Calculated properties

r²SCAN ΔSCF on r²SCAN+rVV10 geometries gives a C atom (bonded to 2 H, C and Al; C-C 1.53 Å, C-Al 1.97 Å) of intact adsorbed AlEt3 on Mo(110), with half a layer of O in threefold hollows (2×1) (coverage 0.89 per nm²) (remark: its lab check passed, but had no case like this; at best metastable, as a reacted form is lower) a core-level C 1s binding energy (from the Fermi level, calibrated to one measured line) of 283.17 eV.
PBEsol ΔSCF on r²SCAN+rVV10 geometries gives a C atom (in C10H14IrO4; bonded to 3 H and C; one of 4 alike) of the adsorbed product of the step O-H* + Ir(acac)3 → O-Ir(acac)2* + Hacac on hydroxylated α-Al2O3(0001), with 15.3 bridging OH per nm² (coverage 0.73 per nm²) (remark: its lab check passed, but had no case like this; the product may have lower forms) a core-level C 1s binding energy (from the vacuum level of the adsorbate-free surface, calibrated to one measured line) of 289.25 eV.
PBEsol ΔSCF on r²SCAN+rVV10 geometries predicts that a C atom (in C4F5; bonded to 2 C, and to Si of the surface) of reacted hexafluorobutadiene (split into C4F5 (on Si) and F (on Si)) on H-terminated Si(100)-(2×1) (one H per dimer atom) (adsorbed at an areal density of 0.85/nm²) (remark: its lab check passed, but had no case like this; other products may be lower) has a core-level C 1s binding energy (from the vacuum level of the adsorbate-free surface, calibrated to one measured line) of 289.51 eV.
RPBE ΔSCF on r²SCAN+rVV10 geometries gives a C atom (in C8H13Pt; bonded to H and 2 C) of reacted Pt(MeCp)Me3 (split into C8H13Pt (on W) and CH3 (on W)) on clean (110) surface of tungsten (adsorbed at an areal density of 0.88/nm²) (remark: its lab check passed, but had no case like this; other products may be lower) a core-level C 1s binding energy (from the Fermi level, calibrated to one measured line) of 283.60 eV.
PBEsol ΔSCF on r²SCAN+rVV10 geometries predicts that a C atom (in C5H7CuO2; bonded to O and 2 C; one of 2 alike) of the adsorbed product of the step Cu(acac)2 → Cu(acac)* + acac* on bare Ru(0001) (coverage 0.99 per nm²) (remark: its lab check passed, but had no case like this; the product may have lower forms) has a core-level C 1s binding energy (from the Fermi level, calibrated to one measured line) of 285.77 eV.
PBEsol ΔSCF on r²SCAN+rVV10 geometries gives a C atom (in C2H6ClSi; bonded to 3 H and Si; one of 2 alike) of reacted SiMe2Cl2 (split into C2H6ClSi (on Ni and Si) and Cl (on Si)) on pristine NiSi(010) in the Pnma setting with b as the smallest lattice parameter (adsorbed at an areal density of 0.89/nm²) (remark: its lab check passed, but had no case like this; the thin slab distorts; the surface is metastable, as it has a lower form; other products may be lower) a core-level C 1s binding energy (from the Fermi level, calibrated to one measured line) of 284.13 eV.
HSE06 ΔSCF on r²SCAN+rVV10 geometries gives a C atom (bonded to H and 2 C) of intact adsorbed hexafluoroacetylacetone (enol) on amorphous InGaZnO4 with 6.9 OH per nm² (coverage 0.86 per nm²) (remark: its lab check passed, but had no case like this; one small patch, and a learned potential made the glass; the surface is metastable, as it has a lower form; at best metastable, as a reacted form is lower; a bond of the surface opens) a core-level C 1s binding energy (from the vacuum level of the adsorbate-free surface, calibrated to one measured line) of 289.67 eV.
r²SCAN ΔSCF on r²SCAN+rVV10 geometries gives a C atom (in a molecule with no bond to the surface; bonded to 3 H and C) of intact adsorbed BuPO3H2 on amorphous SiO2 with 4.1 Si-CH3 per nm² (coverage 0.69 per nm²) (remark: its lab check passed, but had no case like this; one small patch, and a learned potential made the glass) a core-level C 1s binding energy (from the vacuum level of the adsorbate-free surface, calibrated to one measured line) of 289.60 eV.